4H-SiC (P63mc), Sr on Si's site, 4H polytype, quasi-cubic (k) Si site, charge -2 / PBEsol (remark: from a small supercell, whose images affect the defect strongly) / isotropic on-site force constant of Sr: 16.9 eV/Å²